Computed values

formula  space group  case  functional  remark  result  experiment
SnSi2  I-4m2  -  PBEsol  -  calculated smallest direct gap 0.241 eV  -
Ga3AlAsSb3  P3m1  [11-20] axis strained uniaxially by -2%  HSE06  -  volume 27.2 Å³/atom  -
CaIrAu  Imma  -  HSE06  -  calculated band gap 0.00 eV  -
Ga2B2P3Sb  R3m  -  r2SCAN  -  density 4.443 g/cm³; mean distance to the nearest neighbour 2.119 Å; lattice constant a 3.664 Å; lattice constant c 36.23 Å; mean distance from the Ga site to its first shell of neighbours 2.299 Å  -
ZrPtZn  Cmcm  -  HSE06  -  elastic Debye temperature 271.2 K  -
Li2MgHgBi2  P-4m2  -  PBEsol  -  volume 26.1 Å³/atom  -
HfAu  P4/nmm  on the lattice of TaAu  r2SCAN  -  lowest optical phonon at the zone centre (negative if imaginary) 68.57 cm⁻¹  -
BaSrPt2Ge6  Amm2  [001] axis strained uniaxially by -1.5%  r2SCAN  without LO-TO splitting  top optical phonon 231 cm-1  -
InVO4-V  -  (001) biaxial strain, ε = +1.5%  r2SCAN  -  lattice constant a 4.809 Å; lattice constant b 5.715 Å; lattice constant c 4.880 Å; density 5.693 g/cm³; mean distance to the nearest neighbour 1.835 Å; shortest distance from In to its first shell of neighbours 2.091 Å  unstrained InVO4 (phase not stated): density = 4.61 g/cm³ (crystalline phase)
Hf2CuGe  P4/mmm  -  PBEsol  -  energy of formation -0.35 eV/atom  -
Ag5Au  Pmmm  -  r2SCAN+SOC  -  density of states within about 0.2 eV of the Fermi level 0.247 states/eV per atom  -
CoMoN2  P63mc  -  HSE06  -  net moment 0.72 μB/atom  -
Pt2NiZn  Cmmm  -  PBEsol  -  Poisson's ratio (Hill average) 0.333; longitudinal speed of sound in a polycrystal 4.662 km/s; transverse speed of sound in a polycrystal 2.335 km/s; elastic Debye temperature 329.0 K  -
SrGa2Te4  I422  -  r2SCAN  -  highest zone-centre vibration of the computed cell 233.8 cm⁻¹  -
Ga3Al2AsSb4  Imm2  -  AM05  doubtful: the gap is so narrow that the bands may be inverted  mean electron mass 0.03 m_e  -
CsAgSe  P4/nmm  -  r2SCANh  -  calculated band gap 1.73 eV  -
BeSnPAs  I212121  -  PBEsol  -  calculated smallest direct gap 0.777 eV  -
tetragonal SiS2  I-42d  -  HSE12s  -  calculated smallest direct gap 4.407 eV  -
CaMgS2  P4/mmm  -  MN12-L  -  hole mass (harmonic mean over directions) 0.563 m_e  -
Mg3Zn2Se2Te3  Imm2  -  TASK  doubtful  hole mass (harmonic mean over directions) 0.540 m_e  -
CdAuSn  F-43m  -  LDA  -  density of states within about 0.2 eV of the Fermi level 0.298 states/eV per atom; mean Fermi velocity 11.26 10⁵ m/s  -
Ag2CuSiS4  I-4  -  r2SCAN+SOC  -  volume 20.1 Å³/atom  -
KNaPH  P3m1  -  PBEsol  -  elastic constant C13 4.08 GPa; elastic constant C33 29.31 GPa; elastic constant C44 4.81 GPa; Poisson's ratio (Hill average) 0.281; longitudinal speed of sound in a polycrystal 4.225 km/s; transverse speed of sound in a polycrystal 2.331 km/s  -
Cr5S4  I4/m  on the lattice of V5S4  r2SCAN  doubtful; without LO-TO splitting  top optical phonon 362 cm-1  -